Compound; System; Theory; d_min(Sn-Sn) in the cluster [Å]; Minimum distance to surface Ge atoms [Å]; net Bader charge of the cluster [e]; net Hirshfeld spin moment of the cluster [μ_B]; E_adh (vs. isolated cluster at its as-adsorbed geometry, positive if bound) [eV]
Sn_4 supported on non-terminated Ge(100) with a p(2×2) buckled-dimer structure; lowest-energy 3D or upright configuration; r2SCAN+rVV10; 2.73; 2.66; 0.47; 0.0; 5.15